DFT results

At the HSEsol level, the (010) surface of Zr2Ti3Ge4 [P21/c] (6.9 Å film) shows an E_vac − E_F of 3.3 eV.
At the HISS level, a (101) slab of Zn4Rh5Si [No. 123] (d_slab = 11.6 Å) shows a D(E) averaged from about 0.2 eV below to about 0.2 eV above E_F of 0.270 states/eV per atom.